{"formula": "AgCrTiS4", "sg": "P2/m", "case": "Cd substituting for Cr, 1 in 4", "xc": "HSE06", "remark": "doubtful: it includes the strain energy of another functional's geometry", "energy of substitution [eV]": 3.1}
{"formula": "Al2Mo2Nb3V", "sg": "No. 5", "xc": "r²SCAN", "average volume per atom [Å³ per atom]": 16}
{"formula": "PtInF6", "sg": "C2/m", "case": "sheet, 1 layer", "xc": "PBEsol", "remark": "doubtful: it includes the strain energy of another functional's geometry", "formation energy per atom [eV per atom]": -1.7}
{"formula": "UO2Br", "sg": "Cmcm", "xc": "TASK", "total magnetic moment per atom [Bohr magnetons per atom]": 0.2}
{"formula": "Au3Sb2", "sg": "Ibam", "xc": "PET-OMAD-S (machine-learned potential)", "formation energy per atom [eV per atom]": 0.0}
{"formula": "CaCuP2", "case": "(100) surface slab, film thickness ~10 Å, plane indexed on the ordered lattice, La replacing the outermost Ca atoms", "xc": "PBEsol", "average nearest-neighbor distance [Å]": 2.459, "thickness excluding van der Waals radii [Å]": 8.550, "minimum distance d_min from a substitution site to any atom in the rest of the slab [Å]": 2.840}
{"formula": "MgLaSi2", "sg": "I41/amd", "case": "(110) surface, 6.0 Å film", "xc": "r²SCAN", "average nearest-neighbor distance [Å]": 2.591, "height difference between the highest and lowest nuclei in the film [Å]": 4.742, "closest atom–atom distance [Å]": 2.268}
{"formula": "Hg2MgTe3(100)", "sg": "No. 36", "case": "13.7 Å thick film", "xc": "HSE06", "average nearest-neighbor distance [Å]": 2.785, "height difference between the highest and lowest nuclei in the film [Å]": 11.81, "closest atom–atom distance [Å]": 2.744}